Relaxed structures from a DFT study of HCOOH adsorbed on Mo(321) precovered with 6.3 Br per nm²

They can include metastable forms and reference structures, such as a clean host or a free molecule. Learned potentials proposed many of the starting structures, and made any amorphous part.

A slab (Br7CH2Mo66O2), relaxed in rev-vdW-DF2 with the first 30 atoms held:
78
Lattice="9.9571 0 0 -1.9914 11.1768 0 0 0 25" pbc="T T F"
Mo 0 0 6
Mo 7.966 1.863 6
Mo 5.974 3.726 6
Mo 3.983 5.588 6
Mo 1.991 7.451 6
Mo 0 9.314 6
Mo 2.987 0.532 6.841
Mo 0.996 2.395 6.841
Mo 8.961 4.258 6.841
Mo 6.97 6.121 6.841
Mo 4.978 7.983 6.841
Mo 2.987 9.846 6.841
Mo 5.974 1.065 7.683
Mo 3.983 2.927 7.683
Mo 1.991 4.79 7.683
Mo 0 6.653 7.683
Mo 7.966 8.516 7.683
Mo 5.974 10.379 7.683
Mo 8.961 1.597 8.525
Mo 6.97 3.46 8.525
Mo 4.978 5.322 8.525
Mo 2.987 7.185 8.525
Mo 0.996 9.048 8.525
Mo -0.996 10.911 8.525
Mo 3.983 0.266 9.366
Mo 1.991 2.129 9.366
Mo 0 3.992 9.366
Mo 7.966 5.854 9.366
Mo 5.974 7.717 9.366
Mo 3.983 9.58 9.366
Mo 6.987 0.805 10.225
Mo 4.997 2.669 10.215
Mo 3.006 4.529 10.234
Mo 1.021 6.369 10.198
Mo -0.974 8.246 10.208
Mo 6.998 10.112 10.191
Mo 7.988 3.178 11.035
Mo 2.047 8.758 11.048
Mo 0.038 1.304 11.063
Mo 6.022 5.046 11.088
Mo 4.026 6.918 11.064
Mo 0.041 10.63 11.059
Mo 4.985 0.016 11.87
Mo 3.004 1.843 11.91
Mo 0.998 3.704 11.883
Mo -0.959 5.558 11.903
Mo 6.999 7.448 11.877
Mo 5.019 9.31 11.894
Mo 7.99 0.525 12.707
Mo 4.011 4.199 12.721
Mo 0.095 7.937 12.683
Mo 7.994 9.788 12.738
Mo 5.963 2.367 12.789
Mo 2.02 6.035 12.802
Mo 1.016 1.041 13.525
Mo 8.964 2.932 13.49
Mo 7.016 4.779 13.491
Mo 3.012 8.613 13.47
Mo 1.021 10.364 13.524
Mo 4.987 6.677 13.564
Mo 3.963 1.661 14.335
Mo 1.974 3.354 14.328
Mo -0.023 5.35 14.33
Mo 8.161 7.218 14.255
Mo 5.89 9.167 14.281
Mo 3.964 10.862 14.338
O 7.927 9.31 14.886
C -0.999 10.263 15.003
Br 2.921 6.793 15.287
O 0.544 0.283 15.628
H -0.199 9.799 15.608
Br 6.254 5.795 15.797
H 9.543 0.186 15.891
Br -0.189 3.33 16.044
Br 2.064 10.933 16.206
Br 3.55 3.236 16.397
Br -0.339 6.91 16.446
Br 5.493 10.512 16.515

A slab (Br7CH2Mo66O2), relaxed in rev-vdW-DF2 with the first 30 atoms held:
78
Lattice="9.9571 0 0 -1.9914 11.1768 0 0 0 25" pbc="T T F"
Mo 0 0 6
Mo 7.966 1.863 6
Mo 5.974 3.726 6
Mo 3.983 5.588 6
Mo 1.991 7.451 6
Mo 0 9.314 6
Mo 2.987 0.532 6.841
Mo 0.996 2.395 6.841
Mo 8.961 4.258 6.841
Mo 6.97 6.121 6.841
Mo 4.978 7.983 6.841
Mo 2.987 9.846 6.841
Mo 5.974 1.065 7.683
Mo 3.983 2.927 7.683
Mo 1.991 4.79 7.683
Mo 0 6.653 7.683
Mo 7.966 8.516 7.683
Mo 5.974 10.379 7.683
Mo 8.961 1.597 8.525
Mo 6.97 3.46 8.525
Mo 4.978 5.322 8.525
Mo 2.987 7.185 8.525
Mo 0.996 9.048 8.525
Mo -0.996 10.911 8.525
Mo 3.983 0.266 9.366
Mo 1.991 2.129 9.366
Mo 0 3.992 9.366
Mo 7.966 5.854 9.366
Mo 5.974 7.717 9.366
Mo 3.983 9.58 9.366
Mo 6.996 0.8 10.226
Mo 5.005 2.662 10.217
Mo 3.005 4.521 10.225
Mo 1.016 6.391 10.204
Mo -0.982 8.261 10.224
Mo 6.988 10.111 10.212
Mo 4.007 6.899 11.029
Mo 0.054 1.31 11.059
Mo 8.01 3.185 11.066
Mo 6.016 5.042 11.061
Mo 2.023 8.764 11.066
Mo 0.03 10.637 11.075
Mo 3.012 11.167 11.85
Mo 3.019 1.845 11.914
Mo 1.022 3.75 11.872
Mo -0.976 5.583 11.9
Mo 6.967 7.454 11.851
Mo 4.995 9.303 11.915
Mo 7.985 0.501 12.724
Mo 4.002 4.228 12.735
Mo 0.01 7.919 12.701
Mo 5.993 2.333 12.76
Mo 1.988 6.075 12.792
Mo 7.959 9.788 12.798
Mo 1.007 1.233 13.507
Mo 8.984 2.91 13.455
Mo 7.002 4.886 13.5
Mo 4.989 6.644 13.487
Mo 2.99 8.496 13.46
Mo 0.999 10.354 13.574
Mo 4.044 1.528 14.263
Mo 0.071 5.358 14.338
Mo 7.894 7.134 14.321
Mo 5.969 9.019 14.298
Mo 3.89 10.907 14.304
Mo 1.997 3.457 14.374
Br -1.051 10.572 15.3
Br 7.22 3.143 15.451
Br 2.242 9.335 15.842
O 0.661 4.046 16.052
Br 5.736 6.989 16.067
Br 5.557 10.688 16.318
Br -0.486 6.929 16.391
Br 3.61 2.78 16.49
C 0.211 3.704 17.17
H 1.599 2.455 17.49
H -0.689 4.173 17.584
O 0.747 2.772 17.913

A slab (Br7CH2Mo66O2), relaxed in rev-vdW-DF2 with the first 30 atoms held:
78
Lattice="9.9571 0 0 -1.9914 11.1768 0 0 0 25" pbc="T T F"
Mo 0 0 6
Mo 7.966 1.863 6
Mo 5.974 3.726 6
Mo 3.983 5.588 6
Mo 1.991 7.451 6
Mo 0 9.314 6
Mo 2.987 0.532 6.841
Mo 0.996 2.395 6.841
Mo 8.961 4.258 6.841
Mo 6.97 6.121 6.841
Mo 4.978 7.983 6.841
Mo 2.987 9.846 6.841
Mo 5.974 1.065 7.683
Mo 3.983 2.927 7.683
Mo 1.991 4.79 7.683
Mo 0 6.653 7.683
Mo 7.966 8.516 7.683
Mo 5.974 10.379 7.683
Mo 8.961 1.597 8.525
Mo 6.97 3.46 8.525
Mo 4.978 5.322 8.525
Mo 2.987 7.185 8.525
Mo 0.996 9.048 8.525
Mo -0.996 10.911 8.525
Mo 3.983 0.266 9.366
Mo 1.991 2.129 9.366
Mo 0 3.992 9.366
Mo 7.966 5.854 9.366
Mo 5.974 7.717 9.366
Mo 3.983 9.58 9.366
Mo 6.992 0.805 10.204
Mo 4.998 2.664 10.236
Mo 3.014 4.506 10.202
Mo 1.011 6.39 10.21
Mo -0.966 8.253 10.196
Mo 6.979 10.12 10.213
Mo 0.024 1.312 11.034
Mo 0.043 10.618 11.037
Mo 8.007 3.183 11.09
Mo 6.015 5.042 11.063
Mo 4.034 6.895 11.058
Mo 2.05 8.771 11.062
Mo 2.977 1.842 11.882
Mo 1.028 3.712 11.902
Mo -0.969 5.591 11.878
Mo 6.999 7.431 11.893
Mo 5.006 9.339 11.883
Mo 3.025 11.163 11.901
Mo 5.977 2.311 12.733
Mo 2.077 6.084 12.676
Mo 8.004 9.806 12.702
Mo 8.009 0.522 12.798
Mo 4 4.165 12.812
Mo 0.036 7.941 12.757
Mo 1.034 1.053 13.435
Mo 9.017 2.963 13.483
Mo 6.941 4.806 13.545
Mo 4.988 6.758 13.465
Mo 1.004 10.324 13.49
Mo 3.035 8.526 13.557
Mo 1.953 3.509 14.336
Mo 0.209 5.359 14.262
Mo 7.873 7.254 14.286
Mo 6.094 9.036 14.33
Mo 3.901 10.915 14.342
Mo 3.915 1.405 14.355
O -0.05 7.502 14.899
C 0.779 8.656 15.117
Br 4.889 4.915 15.291
Br 8.182 0.24 15.526
O 2.076 8.202 15.553
Br 8.232 3.966 15.806
H 2.023 7.286 15.945
H 0.306 9.252 15.926
Br 1.662 1.476 16.016
Br 1.634 5.056 16.517
Br 4.975 0.625 16.619
Br 6.972 8.001 16.616

A slab (Br7CH2Mo66O2), relaxed in rev-vdW-DF2 with the first 30 atoms held:
78
Lattice="9.9571 0 0 -1.9914 11.1768 0 0 0 25" pbc="T T F"
Mo 0 0 6
Mo 7.966 1.863 6
Mo 5.974 3.726 6
Mo 3.983 5.588 6
Mo 1.991 7.451 6
Mo 0 9.314 6
Mo 2.987 0.532 6.841
Mo 0.996 2.395 6.841
Mo 8.961 4.258 6.841
Mo 6.97 6.121 6.841
Mo 4.978 7.983 6.841
Mo 2.987 9.846 6.841
Mo 5.974 1.065 7.683
Mo 3.983 2.927 7.683
Mo 1.991 4.79 7.683
Mo 0 6.653 7.683
Mo 7.966 8.516 7.683
Mo 5.974 10.379 7.683
Mo 8.961 1.597 8.525
Mo 6.97 3.46 8.525
Mo 4.978 5.322 8.525
Mo 2.987 7.185 8.525
Mo 0.996 9.048 8.525
Mo -0.996 10.911 8.525
Mo 3.983 0.266 9.366
Mo 1.991 2.129 9.366
Mo 0 3.992 9.366
Mo 7.966 5.854 9.366
Mo 5.974 7.717 9.366
Mo 3.983 9.58 9.366
Mo 6.991 0.799 10.2
Mo 4.995 2.666 10.221
Mo 3.003 4.532 10.198
Mo 1.018 6.394 10.227
Mo -0.982 8.251 10.216
Mo 6.997 10.104 10.225
Mo 0.029 1.313 11.033
Mo 7.999 3.182 11.055
Mo 6.006 5.053 11.083
Mo 4.035 6.896 11.095
Mo 2.026 8.772 11.053
Mo 0.044 10.625 11.064
Mo 2.993 1.877 11.842
Mo -0.973 5.576 11.837
Mo 1.014 3.723 11.905
Mo 6.992 7.433 11.949
Mo 5.013 9.298 11.875
Mo 3.018 11.157 11.902
Mo 7.975 0.5 12.737
Mo 6.002 2.324 12.699
Mo 2.004 6.072 12.724
Mo 3.978 4.196 12.771
Mo 0.022 7.908 12.789
Mo 8.018 9.854 12.771
Mo 1.033 1.119 13.481
Mo 8.974 2.917 13.464
Mo 2.965 8.48 13.519
Mo 1.05 10.513 13.467
Mo 6.988 4.769 13.569
Mo 4.966 6.728 13.566
Mo 3.924 1.565 14.342
Mo 2.01 3.446 14.304
Mo -0.095 5.297 14.309
Mo 8.036 7.101 14.289
Mo 6.059 9.181 14.335
Mo 4.032 10.908 14.254
Br 4.942 4.7 15.274
Br 0.936 8.689 15.306
C 7.754 9.685 15.538
H -1.191 10.085 15.643
H 8.819 0.202 15.903
Br 8.251 3.696 15.871
Br 4.232 7.995 15.888
O 7.546 8.375 15.866
Br 1.79 1.469 16.112
O 6.752 10.445 16.22
Br 1.585 5.137 16.312
Br 5.465 0.983 16.426

A slab (Br7CH2Mo66O2), relaxed in rev-vdW-DF2 with the first 30 atoms held:
78
Lattice="9.9571 0 0 -1.9914 11.1768 0 0 0 25" pbc="T T F"
Mo 0 0 6
Mo 7.966 1.863 6
Mo 5.974 3.726 6
Mo 3.983 5.588 6
Mo 1.991 7.451 6
Mo 0 9.314 6
Mo 2.987 0.532 6.841
Mo 0.996 2.395 6.841
Mo 8.961 4.258 6.841
Mo 6.97 6.121 6.841
Mo 4.978 7.983 6.841
Mo 2.987 9.846 6.841
Mo 5.974 1.065 7.683
Mo 3.983 2.927 7.683
Mo 1.991 4.79 7.683
Mo 0 6.653 7.683
Mo 7.966 8.516 7.683
Mo 5.974 10.379 7.683
Mo 8.961 1.597 8.525
Mo 6.97 3.46 8.525
Mo 4.978 5.322 8.525
Mo 2.987 7.185 8.525
Mo 0.996 9.048 8.525
Mo -0.996 10.911 8.525
Mo 3.983 0.266 9.366
Mo 1.991 2.129 9.366
Mo 0 3.992 9.366
Mo 7.966 5.854 9.366
Mo 5.974 7.717 9.366
Mo 3.983 9.58 9.366
Mo 6.983 0.809 10.237
Mo 4.995 2.653 10.214
Mo 3.003 4.524 10.234
Mo 1.026 6.374 10.191
Mo -0.974 8.259 10.205
Mo 6.992 10.105 10.208
Mo 2.054 8.765 11.043
Mo 0.043 1.307 11.062
Mo 8.001 3.176 11.08
Mo 6.015 5.018 11.066
Mo 4.024 6.906 11.051
Mo 0.035 10.64 11.058
Mo 3.001 1.853 11.914
Mo 1.013 3.73 11.901
Mo -0.964 5.567 11.87
Mo 6.985 7.439 11.902
Mo 5.012 9.307 11.898
Mo 2.993 11.171 11.889
Mo 0.084 7.93 12.624
Mo 7.982 0.477 12.713
Mo 4.013 4.215 12.737
Mo 5.936 2.334 12.821
Mo 2.046 6.061 12.779
Mo 7.976 9.814 12.772
Mo 0.988 1.1 13.531
Mo 8.959 2.909 13.463
Mo 7.008 4.843 13.499
Mo 5.058 6.654 13.481
Mo 2.976 8.55 13.488
Mo 0.988 10.357 13.482
Mo 8.139 7.144 14.24
Mo 1.963 3.382 14.347
Mo -0.051 5.473 14.326
Mo 5.883 9.119 14.328
Mo 3.918 10.772 14.349
Mo 3.92 1.632 14.353
O 7.998 9.245 14.947
C -0.977 10.247 14.949
Br 6.999 2.981 15.296
Br 2.098 6.905 15.414
H -0.082 9.838 15.475
O 0.596 0.254 15.627
H 9.587 0.166 15.877
Br 5.995 6.964 16.017
Br 3.701 3.349 16.308
Br 2.126 11.023 16.305
Br 0.294 3.945 16.41
Br 5.538 10.672 16.473
